Calculated properties

RhPdCuAl [F-43m, cubic], (111) plane strained biaxially by +2%
functional: r²SCAN
volume: 13.6 Å³ per atom

CaAl2S4 [Cccm, orthorhombic]
functional: GGA-PBEsol
volume: 21.2 Å³ per atom